Computed values

At the LAK ΔSCF on r²SCAN geometries level, the metal atom (of those within 4 Å) whose 1s level changes most at interstitial H (charge +1) in amorphous InGaZnO₄ (remark: not checked against measurements; a learned potential made the glass; without the cell's charged background, about 0.2 eV higher per unit of positive charge; some sites include a lasting rearrangement of the glass) shows an In 3d XPS binding-energy shift from the element's average in the defect-free film (lowest of 11 sites occupied by In) of -0.22 eV, a highest indium 3d binding-energy shift among the 11 sites occupied by indium, with that element's mean in the defect-free film taken as zero of 0.63 eV, a mean In 3d core-level binding-energy shift over the 7 sites bonded to 5 O (relative to the In mean in the defect-free film) of 0.31 eV and a mean In 3d core-level binding-energy shift over the 4 sites bonded to 6 O (relative to the In mean in the defect-free film) of 0.03 eV. According to HSE06 ΔSCF on r²SCAN geometries, an In atom (neighbours O at 2.02, 2.11, 2.11 and 2.19 Å; nearest metal Ga at 3.07 Å; 2.5 Å from the defect) at an O vacancy (charge +2; the missing O was bonded to 3 In; nearest metals In at 2.3 Å, In at 2.5 Å, In at 2.6 Å, In at 2.6 Å and Ga at 3.5 Å) in amorphous InGaO_x (In/Ga = 3/1) (remark: not checked against measurements; a learned potential made the glass; without the cell's charged background, about 0.2 eV higher per unit of positive charge) has an In 3d XPS binding energy shift vs. the mean over In atoms in the defect-free film of 0.35 eV. At the HSE06 ΔSCF on r²SCAN geometries level, an In atom (neighbours O at 2.07, 2.07, 2.13, 2.17 and 2.20 Å; nearest metal In at 3.13 Å) in a-In–Ga–Zn–O with cation ratio In:Ga:Zn = 10:1:1 (melt-quench model no. 2, without defects) (remark: not checked against measurements; a learned potential made the glass) shows an In 3d XPS binding energy shift vs. the mean over In atoms in the defect-free film of 0.26 eV. At the LAK ΔSCF on r²SCAN geometries level, the nearest metal to an H on metal at interstitial H (charge -1) in a-In–Ga–Zn–O with cation ratio In:Ga:Zn = 5:1:6 (remark: not checked against measurements; a learned potential made the glass; without the cell's charged background, about 0.2 eV higher per unit of positive charge; some sites include a lasting rearrangement of the glass; most sites probably have a lower form) shows a mean In 3d core-level binding-energy shift over 6 In sites (relative to the In mean in the defect-free film) of -0.11 eV, an In 3d XPS binding-energy shift from the element's average in the defect-free film (lowest of 6 sites occupied by In) of -0.54 eV, a highest indium 3d binding-energy shift among the 6 sites occupied by indium, with that element's mean in the defect-free film taken as zero of 0.17 eV, a mean Zn 2p core-level binding-energy shift over 9 Zn sites (relative to the Zn mean in the defect-free film) of 0.04 eV, a Zn 2p XPS binding-energy shift from the element's average in the defect-free film (lowest of 9 sites occupied by Zn) of -0.21 eV and a highest zinc 2p binding-energy shift among the 9 sites occupied by zinc, with that element's mean in the defect-free film taken as zero of 0.21 eV. According to LAK ΔSCF on r²SCAN geometries, an In atom (with a share of the trapped electrons; neighbours O at 2.12, 2.15, 2.23 and 2.42 Å; nearest metal In at 2.95 Å; 1.82 Å from the defect) at an O vacancy holding one H (charge -1; as H on metal; the missing O was bonded to 2 In, 1 Ga and 1 Zn; nearest metals In at 1.5 Å, In at 1.8 Å, In at 2.6 Å, In at 2.8 Å and Ga at 3.4 Å) in amorphous In-Ga-Zn oxide (In:Ga:Zn = 2:3:1) (remark: not checked against measurements; a learned potential made the glass; metals trap two of the electrons, and in HSE06 such forms are almost never as stable as charge +1; without the cell's charged background, about 0.2 eV higher per unit of positive charge) has an In 3d XPS binding energy shift vs. the mean over In atoms in the defect-free film of 0.22 eV. According to r²SCAN ΔSCF, an In atom (with a share of the trapped electrons; neighbours O at 2.11, 2.11, 2.17 and 2.22 Å; nearest metal In at 3.11 Å; 1.99 Å from the defect) at an O vacancy (charge 0; the missing O was bonded to 4 In; nearest metals In at 2.0 Å, In at 2.0 Å, In at 2.4 Å, In at 2.7 Å and In at 4.0 Å) in amorphous In₂O₃ (remark: not checked against measurements; a learned potential made the glass; it may ionize in a larger cell) has an In 3d XPS binding energy shift vs. the mean over In atoms in the defect-free film of -0.40 eV.